Computed values

Q: What does LDA give for Ta5MoC3N3 (P3m1) (+2% uniaxial strain along [11-20])?
A: The atomic volume is 10 Å³/atom.